Compound  Symmetry  Case  Method  Remark  Near-Fermi-level density of states (DOS, window half-width ≈ 0.2 eV) [states/eV per atom]  Spin polarization around the Fermi energy [%]  Maximum site-projected spin moment [μB]
MgMnNi4Au2N2  I4/mmm  -3% biaxial strain in the (100) plane  HSE03  not the ground state  0.155  -18.14  3.397